Calculated properties

formula  symmetry  functional  maximum local magnetic moment [Bohr magnetons]  magnetic polarization J [T]  magnitude of the spin polarization at the Fermi level [%]  min(E_non-FM) − EFM [meV per magnetic atom]
Ca2WAl  P2/m  r2SCAN  0.08  0.00  3  37